Calculated properties

MACE-MPA-0 (machine-learned potential) run on tetragonal Sc4Au6CuAg (I4mm, no. 107) finished: Hill-averaged shear modulus G_H = 51.33 GPa, aggregate Young's modulus Y (VRH) = 134.2 GPa, maximum zone-centre vibrational frequency of the computational cell = 221.0 cm-1, mixing enthalpy with respect to P4mm Sc2Au3Ag and P4mm Sc2Au3Cu = 5.960 meV per atom, polycrystalline Poisson's ratio ν (Hill average) = 0.307, aggregate compressional wave velocity V_P = 4.008 km s⁻¹